Simulation summary

With r2SCAN meta-GGA, we obtain for ZrNi3Si2 (C2/m) an incompressibility of 192 GPa.
Calculations on Sn$_8$HfZn$_7$Cu$_8$Ag$_8$Se$_{32}$ (P1) with r2SCAN+rVV10 yield an incompressibility of 55 GPa.